DFT results

Formula; Space group; Theory; Result
AgWAsO6; P-31c; r²SCAN; energy separation ΔE to the next valence band 0.11 eV
Sr2Ag3Al4Si; No. 115; r²SCAN; "silver 4d occupation number per atom 9.8; normalized first moment of the occupied Ag 4d projected density of states about EF -5.56 eV; aluminum 3p occupation number per atom 2.5; normalized first moment of the occupied Al 3p projected density of states about EF -2.66 eV; silicon 3p occupation number per atom 3.1; normalized first moment of the occupied Si 3p projected density of states about EF -3.42 eV"